Na₆CTe (Pmmm) | WC | electronic density of states near the Fermi level (within about 0.2 eV) 0.258 states/eV per atom
ZrHf (P6̄m2) | LDA | electronic density of states near the Fermi level (within about 0.2 eV) 0.922 states/eV per atom | mean Fermi velocity ⟨vF⟩ 2.976 10⁵ m/s